DFT results

formula & system & theory & remark & mean static electronic polarizability volume α′ [Å^3] \\
\hline
gaseous RuO2F2 & name: difluorodioxoruthenium & ωB97M-V without VV10//ωB97X-D3(BJ) & not checked against measurements & 6.45 \\
gaseous ZrCl2(OMe)2 & name: dichlorodimethoxozirconium & ωB97M-V without VV10//ωB97X-D3(BJ) & not checked against measurements & 15.7 \\
gaseous WEtF5 & name: ethylpentafluorotungsten & ωB97M-V without VV10//ωB97X-D3(BJ) & not checked against measurements & 10.9 \\
gaseous Hf(NEtMe)4 & name: tetrakis(ethylmethylamido)hafnium (TEMAH) & ωB97M-V without VV10//ωB97X-D3(BJ) & not checked against measurements & 34.1 \\